DFT results

Compound	Space group	System	Method	Formation enthalpy [eV]
Sr2Pt2In	#15	neutral In vacancy, indium chemical potential at its upper limit	r²SCAN	2.3
YTa3N6	#11	neutral Y vacancy, yttrium chemical potential at its upper limit	r²SCAN	7.8
Sc3Co2Ge3	Cmcm	neutral Co vacancy, Co-rich	r²SCAN	1.0
Mg4P6N12S	#217	neutral S vacancy, sulfur chemical potential at its upper limit	r²SCAN	5.2
8H-ZnS	#186	neutral S vacancy, 2b position, (x, y, z) = (1/3, 2/3, 0.84), S-rich chemical potential	r²SCAN	4.0
NiAs-type CuSn	-	neutral Sn vacancy, tin chemical potential at its upper limit	r²SCAN	1.6
BaNi2P4	I4/mmm	neutral P vacancy, P-rich	r²SCAN	1.9
Ca4In2N	#141	neutral In vacancy, indium chemical potential at its upper limit	r²SCAN	2.2